DFT results

Task: estimate the detailed balance with unit sticking on rev-vdW-DF2 result for adsorbed CH₂CHCHCH₂ on Rh(100) (remark: this method missed its lab check on binding energies).
Answer: log10 of the desorption rate constant in s⁻¹ at 200 °C -10.7, log10 of the desorption rate constant in s⁻¹ at 300 °C -5.7 and log10 of the desorption rate constant in s⁻¹ at 400 °C -2.3

Task: estimate the r2SCAN+rVV10 result for the band of the bend of OH bonded to two Al (the 2nd highest in wavenumber of 4 such; 2 modes per cell) at the reacting site after the step O-H* + Si(nPr)Cl3 → O-Si(nPr)Cl2* + HCl on hydroxylated α-Al2O3(0001), with 15.3 bridging OH per nm² (1.4 nm² cell) (remark: such values missed their lab check in r2SCAN+rVV10; the product may have lower forms; less sure, as it couples to atoms that were held).
Answer: intensity-weighted band center in the harmonic approximation 878 1/cm and harmonic wavenumber after deuteration (H → D) 692 1/cm